Computed values

Compound; Symmetry; System; Functional; Remark; Result
W; Pm-3n; P trapped at a vacancy, the lowest of the inequivalent W sites, vacancies in equilibrium, under 1 bar each of PH3 and H2, if no compound forms; r2SCAN+rVV10 on rescaled r2SCAN geometries; not checked against measurements; "log10 of the equilibrium concentration of dissolved P in atoms per host atom at 100 °C -9.1; log10 of the equilibrium concentration of dissolved P in atoms per host atom at 400 °C -4.3"
Co; Fm-3m; P trapped at a vacancy, ferromagnetic, vacancies in equilibrium, under 1 bar each of PH3 and H2, if no compound forms; r2SCAN on rescaled RPBE geometries; "not checked against measurements; this functional tends to overestimate metals' moments; beyond the dilute limit, so only a formal value"; "log10 of the equilibrium concentration of dissolved P in atoms per host atom at 100 °C 4.1; log10 of the equilibrium concentration of dissolved P in atoms per host atom at 400 °C 3.0; log10 of the equilibrium concentration of dissolved P in atoms per host atom at 800 °C 2.6"
TiSi; Pnma; P_{i} center, PH3/H2 atmosphere at 1 bar per gas, in the absence of compound formation; RPBE on rescaled r2SCAN geometries; not checked against measurements; "log10 of the equilibrium concentration of dissolved P in atoms per host atom at 100 °C -38.5; log10 of the equilibrium concentration of dissolved P in atoms per host atom at 400 °C -21.2; log10 of the equilibrium concentration of dissolved P in atoms per host atom at 800 °C -13.0"
Ta2N; P-31m; interstitial P, P takes a site of N and pushes that atom out, under 1 bar of P2, if no compound forms; PBEsol on rescaled r2SCAN geometries; "not checked against measurements; the lowest interstitial has a host atom off its site, which may take a high barrier to reach; in the undisturbed crystal it would dissolve less, bind to vacancies more strongly and perhaps move faster"; "log10 of the equilibrium concentration of dissolved P in atoms per host atom at 100 °C -21.0; log10 of the equilibrium concentration of dissolved P in atoms per host atom at 400 °C -13.9; log10 of the equilibrium concentration of dissolved P in atoms per host atom at 800 °C -10.5"